Calculated properties

With r2SCAN shifted to the HSE06 gap, we obtain for CdO₈Ra₃Si₂ (space group #164) a static index of refraction (electronic only) of 1.82, an optical permittivity ε_opt of 3.30, a n(589 nm) of 1.84, a long-wavelength birefringence of 0.029, a 589 nm birefringence of 0.032 and an Abbe number (ν_d) of 53. Calculations on C₁₁H₇ClFN₃O (space group #9) with r2SCAN+rVV10 yield a distance to the convex hull of 317 meV atom⁻¹, a cohesive energy of 5.19 eV/atom and a density ρ of 1.66 g cm⁻³. With r²SCAN, we obtain for Pt₂Zr (space group #62) a CIELAB lightness L* of 76, an a* of 3, a CIE 1976 b* coordinate of 4 and a CIE 1976 a,b chroma of 5. Calculations on AgBa₄Mg₃ (space group #123) with r²SCAN yield an average volume of barium atoms by Bader partitioning of 35.0 Å³, an average volume of magnesium atoms by Bader partitioning of 45.6 Å³ and an average volume of silver atoms by Bader partitioning of 42.0 Å³. With HSE, we obtain for C16H26O2S2 (space group P-1) a calculated band gap of 4.64 eV. With r2SCAN+rVV10, we obtain for AsBa₆I₃Pt₂ (space group #12) a N(E_F) with SOC of 0.60 per eV per atom. Calculations on Cl₆CrCs₂Rb (space group #225) with r2SCAN+U+rVV10 yield a formation energy of -1.98 eV/atom. Calculations on TlCuSbBr6 (space group C2) with r2SCAN+U+rVV10 yield a Cu-projected spin moment magnitude from a calculation with spin-orbit coupling of 0.46 μB. With r²SCAN, we obtain for CrMo₂S₄Se₂ (space group #160) an average spin moment per Cr atom including induced moments of 1.54 μB. With r²SCAN, we obtain for MoTa (space group #65) a CIELAB lightness L* of 81, an a* of -1, a CIE 1976 b* coordinate of -1 and a CIE 1976 a,b chroma of 1. With r2SCAN+rVV10, we obtain for C₁₆H₁₆N₂ (space group #9) an average electron effective mass of 2.10 m_e. With r²SCAN, we obtain for WPt6Cu (space group P4/mmm) a N(E_F) with SOC of 0.54 per eV per atom and a SOC-corrected cohesive energy of 5.55 eV/atom. With r²SCAN, we obtain for AlMg₂PdPt₂Zr₃ (space group #38) a mean atomic volume of 18.5 A^3/atom. Calculations on In₃IrMg₂ (space group #194) with r²SCAN yield a DOS(E_F) of 0.39 per eV per atom. Calculations on Fr2MgFe(CN)6 (space group Fm-3m) with r²SCAN yield a mean atomic volume of 17.6 A^3/atom. With r2SCAN+rVV10, we obtain for La₃P₂Te (space group #164) a bare conduction-electron plasma energy E_p of 2.99 eV, a smallest eigenvalue of the unscreened plasma frequency tensor of 1.66 eV, an energy of the lowest-lying plasmon of 1.21 eV, an onset of interband transitions of 0.44 eV, an above-plasmon transparency window width of 0.59 eV and a solar absorptance of an opaque sample of 66 %.